Calculated properties

According to HSE06, Ni substituting for Co (6-fold site) in Zr4Co7Ge6 (Im-3m) (1 in 14) has a D(E) averaged from about 0.4 eV below to about 0.4 eV above E_F of 0.386 states/eV per atom. At the r²SCAN+D3(BJ) level, the (100) surface of Cs₂IrFCl₅ (I4mm, tetragonal) (14.2 Å film) shows a highest spin moment of any atom of 0.573 μB. According to HISS, the (110) surface of Cd₂SSe (I4₁/amd, tetragonal) (5.9 Å film) (remark: doubtful: this k-mesh is coarse for a metal) has a WF of 5.36 eV. At the B3PW91 level, the Ge_Al defect in AlVO₄ (F-43m, cubic) (25% Ge) shows a calculated max. energy gap near E_F of 3.774 eV, a calculated energy gap between occupied and unoccupied states of 0.000 eV, a total spin magnetic moment of the cell of 1 μB and a highest spin moment of any atom of 0.267 μB.